Computed values

* interstitial H at the interfaces of SiO2 on both polar surfaces of Al0.25Ga0.75N, 1.5 Å into the amorphous SiO2 from interface 1, the metal face, (0001), of Al0.25Ga0.75N against SiO2, bonded to 1 N at charge +1, bonded to 1 Al at charge -1: HSE06 (remark: one site in one model; a metastable level; the H stays a proton, with its electrons on the stack's own atoms; this method missed its lab check; includes rebonding) vertical level above valence band of Al0.25Ga0.75N (charge -1 to 0) 0.09 eV, relaxation energy after the vertical transition (charge -1 to 0) 1.45 eV, mass-weighted displacement ΔQ between the charge states (0/-1) 3.1 amu^½ Å
* wurtzite AlN [P63mc], Mg on Al's site next to a vacancy of Al, charge 0, spin 1, about Cs symmetry, nucleus: Al with 4 N at 1.87 to 1.88 Å, 3.81 Å from the atom with the most spin, mean of 2 alike: DD-PBE0 on HSE06 geometries (remark: the ground state is unsure; may be spin-contaminated; the isotropic part lacks core polarization) isotropic ²⁷Al hyperfine coupling a -14.1 MHz, axial ²⁷Al hyperfine coupling b (A∥ = a + 2b) 0.67 MHz
* Zn4SeS3 [P-43m], Ta on Zn's site, an ordered alloy: r2SCAN (remark: the spin is unsure) local moment on the Ta atom (charge +1, in its PAW sphere) 1.29 μB, local moment on the Ta atom (charge 0, in its PAW sphere) 1.64 μB, local moment on the Ta atom (charge -1, in its PAW sphere) 1.23 μB
* α-alumina [R-3c, No. 167], vanadium dopant on an Al site, charge +1, spin 1/2, about C1 symmetry, nucleus: Al with 6 O at 1.85 to 1.96 Å, 3.28 Å from the atom with the most spin: DD-PBE0 on HSE06 geometries net spin on the atom (in its Voronoi cell) 0.003 electrons
* clean monoclinic HfO2(001) surface, O atom (bonded to H and O; donating an H bond to O) of intact adsorbed H2O2, coverage 0.95 per nm²: r2SCAN on r2SCAN+rVV10 geometries (remark: the surface is metastable, as it has a lower form; at best metastable, as a reacted form is lower; a bond of the surface opens) Bader charge of O (ground state) -0.57 e
* the aqueous cleavage of the Si-N bond of Si(NH2)F2-N(SiH3)2 (a cluster model of silicon nitride) by OH⁻ with N(CH3)4⁺, 3 further explicit waters, etchant at 1 mol/L, its parts already together, associative path: r2SCAN-D4/SMD//B3LYP-D4 (remark: this method missed its lab check; the change with temperature is unreliable; ωB97M-V's Si-N barriers are far below those from measured etch rates) log10 of the Eyring rate per bond in s⁻¹ (80 °C, 1 mol/L of preassociated etchant) 4.1
* one O2 molecule on free-standing 1L 1H-MoS2 with a closest-spaced pair of S vacancies, one in the upper and one in the lower face, dissociated and chemisorbed: r2SCAN+rVV10 (remark: one such state, which may not be the lowest) distance of its centre of mass from the sheet's mid-plane 0.00 Å, lateral distance of its centre of mass from the defect's centre 0.00 Å, Bader charge of the molecule's atoms together -2.04 e, shortest distance from the molecule's O to the sheet's Mo 2.07 Å, O-O distance between the molecule's formerly bonded atoms 2.366 Å, largest displacement of an atom of the sheet 0.06 Å
* SiO2-capped Si0.75Ge0.25(110) pseudomorphically strained to silicon, Si atom (bonded to 3 O at 1.62 to 1.63 Å and 1 Si at 2.55 Å; 1.3 Å from the defect's centre; 5.3 Å into the amorphous SiO2 from the other interface) at an O vacancy (charge 0; 5.5 Å into the amorphous SiO2 from the interface) in a stack: r2SCAN ΔSCF on HSE06 geometries (remark: atoms' shifts narrowly missed their lab check; one small model of the interface; the frozen core made Si's shifts 12% too large in test molecules) core-level Si 2p binding-energy shift (relative to the same atom without the defect) -0.61 eV